Task: estimate the HSE06-D3(BJ)//r²SCAN+rVV10 result for the etch step (*Ge)2(*GeCl)SiCl → the surface without it + SiCl2(g) (SiCl2 leaving, with its neighbour's Cl) on chlorine-passivated Si0.5Ge0.5(100)-2×1 surface with a single Cl bonded to every dimer atom (at the Si that starts bonded to Cl at 2.04, Ge at 2.38, Ge at 2.39 and Ge at 2.46 Å, whose 2.39 Å bond breaks, whose 2.38 Å bond breaks, whose 2.46 Å bond breaks, 1.22 nm² cell) (remark: r2SCAN+rVV10 missed its lab check on barriers; for the first to leave a perfect terrace; one random arrangement of the alloy).
Answer: activation barrier 3.76 eV, reverse barrier (from the adsorbed products) 0.24 eV and overall barrier (largest rise from any state to a later one, desorption included) 4.43 eV

Task: estimate the DFT (PBEsol) result for V_Ir in face-centered cubic iridium (remark: this method missed its lab check).
Answer: relaxation volume -5.2 Å³, slope of the formation energy with tensile biaxial strain in the (111) plane 188 meV/% and slope of the formation energy with tensile strain under uniaxial stress along [100] 55 meV/%